{"formula": "aqueous cleavage of the Hf-O bond of Hf(OH)3-OY(OH)2(H2O) (a cluster model of doped or mixed HfO2) by HF", "case": "3 further explicit waters, etchant at 1 mol/L, a path on which the metal first binds the new group", "xc": "LC-ωPBE-D3(BJ)/SMD//B3LYP-D4", "remark": "this method missed its lab check; a structure keeps a stray imaginary mode; includes the metal's uptake of water; the metal may hold too few waters; forms with a further bridge, which can be much lower, were left out", "relative Gibbs energy ΔG of the intermediate (bond uncleaved, incoming non-water group bound to the metal, 25 °C, separated reactants as zero) [kJ mol⁻¹]": -155.2}
{"formula": "aqueous Si(SiH3)3–Br + F⁻ reaction (Si–Br scission, cluster model of Si after halogen etching)", "case": "4 further explicit waters, etchant at 1 mol/L, associative path", "xc": "LC-ωPBE-D3(BJ)/SMD//B3LYP-D4", "remark": "this method missed its lab check", "free energy of the adduct intermediate relative to the isolated reactants at 25 °C [kJ mol⁻¹]": -28.0, "ΔG of the product complex vs. separated reactants (25 °C) [kJ mol⁻¹]": -35.1}
{"formula": "aqueous-phase oxidation of GaCl2(H2O)-AsH2 (a model cluster for GaAs) with Br2 at the Ga-As bond", "case": "3 further explicit waters, etchant at 1 mol/L, multistep oxidation", "xc": "PBE0-D3(BJ)/SMD//B3LYP-D4", "remark": "this method missed its lab check; includes the metal's uptake of water; the metal may hold too few waters", "Gibbs energy of the intermediate relative to the separated reactants (with the bond whole and no new group other than water on the metal after the oxidant has split, 25 °C) [kJ/mol]": -154.1}
{"formula": "the aqueous cleavage of the Si-O bond of Si(OH)2-O in the ring Si(OH)2O(SiH2O) (a cluster model of strained SiO2) by HF with HCl", "case": "3 further explicit waters, etchant at 1 mol/L, its parts already together, associative path", "xc": "DLPNO-CCSD(T)/CBS//B3LYP-D4 plus ωB97M-V/SMD solvation", "remark": "this method missed its lab check; a structure keeps a stray imaginary mode", "free energy of the adduct intermediate relative to the isolated reactants at 25 °C [kJ mol⁻¹]": -21.7}
{"formula": "Si-O bond-breaking step in the wet etch of Si(OH)3-OGa(OH)2(H2O) (cluster model of Ga silicate) by aqueous F⁻", "case": "3 further explicit waters, etchant at 1 mol/L, associative path", "xc": "PBE0-D3(BJ)/SMD//B3LYP-D4", "remark": "this method missed its lab check; includes the metal's uptake of water; the metal may hold too few waters; forms with a further bridge, which can be much lower, were left out", "free energy of the adduct intermediate relative to the isolated reactants at 25 °C [kJ mol⁻¹]": 3.8}